Calculated properties

[PET-OMat-S (machine-learned potential)] FeCo2CSn (P4/mmm), +1.5% biaxial strain in the (001) plane, other dimensions held: E_strained − E_unstrained = 7.362 meV/atom, average in-plane stress (tensile positive) = 6.659 GPa
[TPSS] MgSnSTe (P4/mmm): theoretical bandgap = 0.00 eV
[PET-OMAD-S (machine-learned potential)] WTiO4 (Cmmm), at 2.5 GPa: atomic volume = 10.6 A^3/atom
[PET-MAD-S 1.6 (machine-learned potential)] Ga4Al3P3As4 (R3m): ΔHf = -0.55 eV per atom
[MACE-MPA-0 (machine-learned potential)] MnCoPd₆ (P4/mmm): arithmetic mean of the Voigt and Reuss shear moduli = 61.41 GPa, E_VRH = 161.9 GPa, elastic stiffness c11 = 197.6 GPa, elastic stiffness c12 = 126.8 GPa, elastic stiffness c13 = 124.1 GPa, elastic stiffness c33 = 192.8 GPa
[PBE] Cd₂HfO₄ (Pbam): ΔHf = -2.02 eV per atom
[PBEsol] ordered Sn₀.₅Ge₀.₅Bi₂Te₄, two-dimensional crystal (remark: doubtful): electron affinity χ = 4.90 eV
[PET-OMat-S (machine-learned potential)] Sr2TiMnO6 (P4/mmm) (remark: not the ground state): elastic stiffness c44 = 104.8 GPa